Simulation summary

BaGa2SiS6 in P1, temperature: 90 | Boltzmann equation in the hybrid HSE06 | average lattice thermal conductivity at 90 K from the Boltzmann transport equation (HSE06): 2.48 W/m-K | phonon thermal conductivity κph in the direction where it is lowest, from the Boltzmann equation with HSE06 at 90 K: 2.23 W/m-K | highest-to-lowest directional ratio of lattice thermal conductivity κl at 90 K obtained by solving the BTE with HSE06: 1.24 | average fractional linewidth Γ/ω at T = 90 K from the HSE06 phonon BTE: 1.00 % | coherence fraction κC/κL at 90 K (HSE06, BTE): 1.00 %